Ag2AlInTe4 (I-4), +0.8% biaxial strain in the (001) plane / r²SCAN / mean atomic volume: 32.5 A^3/atom
F6KRbZn2 (P4/mmm) / HSE06@PBE / calculated E_g: 6.32 eV
rock-salt MgS (Fm-3m), +2.25% biaxial strain in the (111) plane / RPBE / calculated direct gap E_g,dir: 3.457 eV
ordered Rb0.5K0.5Ag (Fm-3m), at 2 GPa / LDA (VWN) / calculated E_g: 0.00 eV
Ge2Si4W3 (Cm), +2.25% biaxial strain in the (001) plane / PET-OMat-S (machine-learned potential) / total energy per atom referenced to zero strain: 17.20 meV atom⁻¹ / mean in-plane stress (negative in compression): 8.295 GPa
BaMn2O6Sr (P-6m2), +2.4% uniaxial strain along [1-100], other dimensions held / r²SCAN (remark: not the ground state) / average distance from each atom to its closest neighbor: 2.083 Å / minimum first-shell distance around Mn: 1.901 Å / longest Mn–neighbour distance in the first coordination sphere: 1.907 Å
C3HfNbW (P3m1) / PBE / mean atomic volume: 11.3 A^3/atom
AuCr4InS8 (F-43m), spins ferromagnetic / PBEsol / mean atomic volume: 18.3 A^3/atom
CsRbAgInI6 (F-43m) / PBEsol / mean atomic volume: 40.0 A^3/atom
NiSi2 (I4/mcm), +0.8% biaxial strain in the (001) plane / r²SCAN / electronic density of states near the Fermi level (within about 0.2 eV): 0.261 states/eV per atom / total energy per atom referenced to zero strain: 1.908 meV atom⁻¹ / mean in-plane stress (negative in compression): 3.068 GPa
AlGaO3 (R-3) / PET-OMat-S (machine-learned potential) / mean atomic volume: 9.4 A^3/atom
Ge2SiN4 (Cc) / PBE / calculated E_g: 2.68 eV
HfO8SiTi2 (Pm), +3% uniaxial strain along [010], other dimensions held / PBEsol / hole eff. mass (directional harmonic avg.): 1.769 mₑ / total energy per atom referenced to zero strain: 12.65 meV atom⁻¹ / uniaxial tensile stress (negative in compression): 13.19 GPa
MnNi2Tl (Fm-3m) / PBE (remark: without LO-TO splitting) / highest-frequency Γ mode without LO–TO splitting: 197 cm-1
Bi3Sb2Te5 (R-3m) / PBE / electronic density of states near the Fermi level (within about 0.2 eV): 0.561 states/eV per atom
L11 CuPt (R-3m), +1% biaxial strain in the (0001) plane, other dimensions held / PET-OMAD-S (machine-learned potential) / total energy per atom referenced to zero strain: 4.000 meV atom⁻¹ / mean in-plane stress (negative in compression): 4.628 GPa
Sc4AlN5 (I4/mmm), at 7.5 GPa / CHGNet 0.3.0 (machine-learned potential) / mean atomic volume: 10.6 A^3/atom
As3Sr4 (I-43d) / PET-OMat-S (machine-learned potential) (remark: without LO-TO splitting) / highest-frequency Γ mode without LO–TO splitting: 144 cm-1
Sc3Al2N5 (C2/m) / PET-OMAD-S (machine-learned potential) / lowest optical phonon frequency at Γ (imaginary shown as negative): 189.4 cm-1
CuO4Sn3, freestanding sheet / revPBE / electronic density of states near the Fermi level (within about 0.2 eV): 0.268 states/eV per atom / largest atomic spin magnetic moment: 0.002 Bohr magnetons
ordered Sn0.25Si0.75O2 (C2/m), +0.5% biaxial strain in the (100) plane / WC / hole eff. mass (directional harmonic avg.): 1.343 mₑ / total energy per atom referenced to zero strain: 0.616 meV atom⁻¹ / mean in-plane stress (negative in compression): 2.266 GPa
ordered Sn0.5Si0.5O2 (Cmmm), -1.5% biaxial strain in the (001) plane, other dimensions held / LDA / lowest optical phonon frequency at Γ (imaginary shown as negative): 107.9 cm-1
Mn2CoNi (Pmmm), at 4 GPa / PBE / lattice parameter a: 2.488 Å / cell length b: 3.536 Å / c-axis lattice parameter: 4.980 Å / volumetric mass density: 8.624 g/cc / average distance from each atom to its closest neighbor: 2.470 Å / minimum first-shell distance around Ni: 2.488 Å
Ru4IrCu3Al6 (Amm2), +1.5% shear strain between [001] and [010] / PET-MAD-S 1.6 (machine-learned potential) / total energy per atom referenced to zero strain: 0.479 meV atom⁻¹ / shearing stress: 0.823 GPa
ordered Na0.5Li0.5C (Imm2) / LDA / calculated E_g: 3.42 eV
AuCl6InTl2 (P-3m1) / PBE (remark: doubtful) / hole eff. mass (directional harmonic avg.): 3.298 mₑ
NiSi4V (R-3m), on the lattice of TiNiSi4 / PBEsol / average distance from each atom to its closest neighbor: 2.392 Å / ⟨d_NN⟩ (V site, 8-fold coordination): 2.572 Å
InGa3N4 (Pm-3m) / WC (remark: doubtful) / electronic density of states near the Fermi level (within about 0.2 eV): 0.089 states/eV per atom
hcp Sc / PBEsol / electronic density of states near the Fermi level (within about 0.2 eV): 1.909 states/eV per atom / average v_F: 2.481 10⁵ m/s / free-carrier plasma energy averaged over all directions: 3.940 eV / ab-plane unscreened plasma frequency: 3.219 eV / c-axis unscreened plasma energy: 5.085 eV / orientation-averaged ρλ product: 8.739 10⁻¹⁶ Ω m²
ordered W0.5Mo0.5S3 (P4/mmm), at 4 GPa / rSCAN (remark: doubtful) / electronic density of states near the Fermi level (within about 0.2 eV): 0.568 states/eV per atom
zinc-blende AsGa (F-43m), -2% biaxial strain in the (001) plane / rev-vdW-DF2 / calculated direct gap E_g,dir: 0.242 eV [experimental value: unstrained AsGa (cubic, F-43m): band gap 1.35 eV]
Ge2HfO8Si (Pm), on the lattice of HfTi2SiO8 / r²SCAN / electron effective mass m*: 0.35 mₑ